1. the gas-phase dissociative electron attachment e⁻ + GaMe2(SiMe3) → GaMe2⁻ + SiMe3: PBE0-D3(BJ)//ωB97X-D3(BJ) (remark: not checked against measurements) reaction threshold energy from thermochemistry at 0 K 1.96 eV
2. bare C54-TiSi2(001) slab, reaction BuSH → SBu* + H* (by S-H scission; BuSH = butanethiol), 10 Pa gas pressure, 1.57 nm² cell: transition-state theory on rev-vdW-DF2//r2SCAN+rVV10 (remark: this method missed its lab check on sticking probabilities; the slab has a lower form) Arrhenius parameter E_a for the rate constant from the adsorbed state at 250 °C 0.19 eV, log10 of the rate constant from the adsorbed state in s⁻¹ at 250 °C 11.1, log10(k_−1/s⁻¹) for the reverse step at 250 °C 4.2, log10 of the reaction probability per impingement at T = 250 °C 0.0
3. ScAl3 (Pm-3m), freestanding 0.71 nm (111) film, slab of 3 atomic layers, ordered Cl adlayer (3.5 atoms/nm²) on the top surface, 300 K, transport along [1-21]: r2SCAN meta-GGA (remark: not checked against measurements) ballistic conductance per unit width 2.85 G₀/nm, specific ballistic conductance G_b/A 0.312 ×10¹⁵ S/m², area-normalized ballistic conductance relative to bulk 0.555, CRTA conductivity divided by the bulk value at identical τ 0.204
4. Si(001)-2x1:H, reaction Ge (second layer) + Si (top layer) → Ge (top layer) + Si (second layer) (direct exchange between the top two layers; the two bonded atoms swap places directly, with no adatom or vacancy to help), A = 2.36 nm² per surface cell: rev-vdW-DF2//r2SCAN+rVV10 (remark: not checked against measurements; a bare dimer is flat rather than buckled in some state) reaction energy 0.10 eV
5. ZrAl3 (I4/mmm), (112) surface, outer planes as cut: Al2/AlZr/Al2/AlZr at depths of 0.0/0.7/1.3/2.0 Å, axes: 4.0 × 4.0 × 17.3 Å: RPBE//rev-vdW-DF2 (remark: not checked against measurements) surface energy γ (at mid-range chemical potentials) 1.3 J/m²
6. Dy2O3 (Ia-3), W interstitial defect: HSE06 hybrid DFT (remark: a lower state may be missing; spin-orbit coupling matters here, and is left out; less sure for a partly filled d or f shell; an unsure finite-size correction; the host's gap may be too narrow; this method missed its lab check) transition level (+6/+5) above E_v 1.48 eV, transition level (+6/+5) below E_c 4.00 eV
7. gas-phase ion-pair formation e⁻ + Mo(NtBu)2Me2 → Mo(NtBu)2Me⁺ + CH3⁻ + e⁻: B2GP-PLYP-D3(BJ)//ωB97X-D3(BJ) (remark: not checked against measurements) reaction threshold energy from thermochemistry at 0 K 9.21 eV
8. B2 ScAl (Pm-3m), r2SCAN structure: HSE06 + Boltzmann transport with a constant relaxation time (remark: the same calculation in r2SCAN missed its lab check on Hall coefficients for a constant mean free path) ordinary Hall coefficient R_0 in the weak-field limit at 295 K (negative for electron-like carriers) -1.44 ×10⁻¹⁰ m³/C